Calculated properties

formula & symmetry & method & result \\
\hline
PrV$_2$O$_9$I & Pbcm & r²SCAN & one-dimensional r.m.s. amplitude of vibration of praseodymium atoms at 0 K 0.033 angstrom; one-dimensional r.m.s. amplitude of vibration of vanadium atoms at 0 K 0.038 angstrom; one-dimensional r.m.s. amplitude of vibration of iodine atoms at 0 K 0.034 angstrom; one-dimensional r.m.s. amplitude of vibration of oxygen atoms at 0 K 0.064 angstrom \\
silver chromium diselenide & R3m & r²SCAN & one-dimensional r.m.s. amplitude of vibration of silver atoms at 0 K 0.070 angstrom; one-dimensional r.m.s. amplitude of vibration of chromium atoms at 0 K 0.043 angstrom; one-dimensional r.m.s. amplitude of vibration of selenium atoms at 0 K 0.041 angstrom \\
Al$_5$CuTe$_8$ & C2 & r2SCAN+rVV10 & one-dimensional r.m.s. amplitude of vibration of copper atoms at 0 K 0.053 angstrom; one-dimensional r.m.s. amplitude of vibration of aluminum atoms at 0 K 0.055 angstrom; one-dimensional r.m.s. amplitude of vibration of tellurium atoms at 0 K 0.041 angstrom \\
SrNi2F6 & P-31m & r2SCAN+U & one-dimensional r.m.s. amplitude of vibration of strontium atoms at 0 K 0.042 angstrom; one-dimensional r.m.s. amplitude of vibration of nickel atoms at 0 K 0.042 angstrom; one-dimensional r.m.s. amplitude of vibration of fluorine atoms at 0 K 0.065 angstrom \\
PdNa$_2$C$_2$ & P$\bar{3}$m1 & r²SCAN & one-dimensional r.m.s. amplitude of vibration of sodium atoms at 0 K 0.075 angstrom; one-dimensional r.m.s. amplitude of vibration of palladium atoms at 0 K 0.045 angstrom; one-dimensional r.m.s. amplitude of vibration of carbon atoms at 0 K 0.066 angstrom \\
Ag2VO2(AsO4) & P-1 & r²SCAN & one-dimensional r.m.s. amplitude of vibration of silver atoms at 0 K 0.057 angstrom; one-dimensional r.m.s. amplitude of vibration of vanadium atoms at 0 K 0.041 angstrom; one-dimensional r.m.s. amplitude of vibration of arsenic atoms at 0 K 0.036 angstrom; one-dimensional r.m.s. amplitude of vibration of oxygen atoms at 0 K 0.062 angstrom \\
OsLa$_2$NaO$_6$ & P2$_1$/c & r²SCAN & one-dimensional r.m.s. amplitude of vibration of sodium atoms at 0 K 0.056 angstrom; one-dimensional r.m.s. amplitude of vibration of lanthanum atoms at 0 K 0.034 angstrom; one-dimensional r.m.s. amplitude of vibration of osmium atoms at 0 K 0.027 angstrom; one-dimensional r.m.s. amplitude of vibration of oxygen atoms at 0 K 0.058 angstrom \\
double perovskite OsPr$_2$LiO$_6$ & - & r²SCAN & one-dimensional r.m.s. amplitude of vibration of lithium atoms at 0 K 0.089 angstrom; one-dimensional r.m.s. amplitude of vibration of praseodymium atoms at 0 K 0.033 angstrom; one-dimensional r.m.s. amplitude of vibration of osmium atoms at 0 K 0.027 angstrom; one-dimensional r.m.s. amplitude of vibration of oxygen atoms at 0 K 0.056 angstrom \\
ZnBaGe & P6$_3$/mmc & r²SCAN & one-dimensional r.m.s. amplitude of vibration of barium atoms at 0 K 0.042 angstrom; one-dimensional r.m.s. amplitude of vibration of zinc atoms at 0 K 0.048 angstrom; one-dimensional r.m.s. amplitude of vibration of germanium atoms at 0 K 0.046 angstrom \\
MoW & Cmmm & r²SCAN & one-dimensional r.m.s. amplitude of vibration of tungsten atoms at 0 K 0.025 angstrom; one-dimensional r.m.s. amplitude of vibration of molybdenum atoms at 0 K 0.030 angstrom \\
Ta2S & Pbcm & r²SCAN & one-dimensional r.m.s. amplitude of vibration of tantalum atoms at 0 K 0.028 angstrom; one-dimensional r.m.s. amplitude of vibration of sulfur atoms at 0 K 0.045 angstrom \\
CoLa$_2$GeO$_6$ & P2$_1$/c & r2SCAN+U & one-dimensional r.m.s. amplitude of vibration of lanthanum atoms at 0 K 0.033 angstrom; one-dimensional r.m.s. amplitude of vibration of cobalt atoms at 0 K 0.038 angstrom; one-dimensional r.m.s. amplitude of vibration of germanium atoms at 0 K 0.032 angstrom; one-dimensional r.m.s. amplitude of vibration of oxygen atoms at 0 K 0.057 angstrom \\
Zn$_2$MgK$_2$Se$_4$ & C2/m & r2SCAN+rVV10 & one-dimensional r.m.s. amplitude of vibration of potassium atoms at 0 K 0.065 angstrom; one-dimensional r.m.s. amplitude of vibration of magnesium atoms at 0 K 0.071 angstrom; one-dimensional r.m.s. amplitude of vibration of zinc atoms at 0 K 0.050 angstrom; one-dimensional r.m.s. amplitude of vibration of selenium atoms at 0 K 0.046 angstrom \\
L12 Co$_3$Ta & - & r²SCAN & one-dimensional r.m.s. amplitude of vibration of tantalum atoms at 0 K 0.028 angstrom; one-dimensional r.m.s. amplitude of vibration of cobalt atoms at 0 K 0.038 angstrom \\
NbCu$_3$SeS$_3$ & R3m & r²SCAN & one-dimensional r.m.s. amplitude of vibration of copper atoms at 0 K 0.051 angstrom; one-dimensional r.m.s. amplitude of vibration of niobium atoms at 0 K 0.034 angstrom; one-dimensional r.m.s. amplitude of vibration of selenium atoms at 0 K 0.043 angstrom; one-dimensional r.m.s. amplitude of vibration of sulfur atoms at 0 K 0.051 angstrom \\
CaPO$_3$ & P2$_1$/c & r²SCAN & one-dimensional r.m.s. amplitude of vibration of calcium atoms at 0 K 0.050 angstrom; one-dimensional r.m.s. amplitude of vibration of phosphorus atoms at 0 K 0.044 angstrom; one-dimensional r.m.s. amplitude of vibration of oxygen atoms at 0 K 0.063 angstrom \\
Sn$_4$SrSe$_8$ & R$\bar{3}$m & r2SCAN+rVV10 & one-dimensional r.m.s. amplitude of vibration of strontium atoms at 0 K 0.050 angstrom; one-dimensional r.m.s. amplitude of vibration of tin atoms at 0 K 0.042 angstrom; one-dimensional r.m.s. amplitude of vibration of selenium atoms at 0 K 0.048 angstrom \\
RbCr(C$_2$O$_4$)$_2$·2H$_2$O & C2/m & r2SCAN+U & one-dimensional r.m.s. amplitude of vibration of rubidium atoms at 0 K 0.056 angstrom; one-dimensional r.m.s. amplitude of vibration of chromium atoms at 0 K 0.045 angstrom; one-dimensional r.m.s. amplitude of vibration of hydrogen atoms at 0 K 0.131 angstrom; one-dimensional r.m.s. amplitude of vibration of carbon atoms at 0 K 0.062 angstrom; one-dimensional r.m.s. amplitude of vibration of oxygen atoms at 0 K 0.072 angstrom \\
terbium manganite & Pnma & r2SCAN+U & one-dimensional r.m.s. amplitude of vibration of terbium atoms at 0 K 0.031 angstrom; one-dimensional r.m.s. amplitude of vibration of manganese atoms at 0 K 0.037 angstrom; one-dimensional r.m.s. amplitude of vibration of oxygen atoms at 0 K 0.054 angstrom \\
ZnCdSe$_2$ & I$\bar{4}$2d & r2SCAN+rVV10 & one-dimensional r.m.s. amplitude of vibration of cadmium atoms at 0 K 0.046 angstrom; one-dimensional r.m.s. amplitude of vibration of zinc atoms at 0 K 0.050 angstrom; one-dimensional r.m.s. amplitude of vibration of selenium atoms at 0 K 0.044 angstrom \\
Ge2O3F2 & P-1 & r²SCAN & one-dimensional r.m.s. amplitude of vibration of germanium atoms at 0 K 0.033 angstrom; one-dimensional r.m.s. amplitude of vibration of oxygen atoms at 0 K 0.050 angstrom; one-dimensional r.m.s. amplitude of vibration of fluorine atoms at 0 K 0.055 angstrom \\
Li3LaTe3 & R-3 & r2SCAN+rVV10 & one-dimensional r.m.s. amplitude of vibration of lithium atoms at 0 K 0.097 angstrom; one-dimensional r.m.s. amplitude of vibration of lanthanum atoms at 0 K 0.039 angstrom; one-dimensional r.m.s. amplitude of vibration of tellurium atoms at 0 K 0.043 angstrom \\
La3AgGeTe7 & P63 & r2SCAN+rVV10 & one-dimensional r.m.s. amplitude of vibration of silver atoms at 0 K 0.051 angstrom; one-dimensional r.m.s. amplitude of vibration of lanthanum atoms at 0 K 0.039 angstrom; one-dimensional r.m.s. amplitude of vibration of germanium atoms at 0 K 0.043 angstrom; one-dimensional r.m.s. amplitude of vibration of tellurium atoms at 0 K 0.040 angstrom \\
Cu2BeSnS4 & I-42m & r²SCAN & one-dimensional r.m.s. amplitude of vibration of copper atoms at 0 K 0.052 angstrom; one-dimensional r.m.s. amplitude of vibration of beryllium atoms at 0 K 0.069 angstrom; one-dimensional r.m.s. amplitude of vibration of tin atoms at 0 K 0.038 angstrom; one-dimensional r.m.s. amplitude of vibration of sulfur atoms at 0 K 0.049 angstrom \\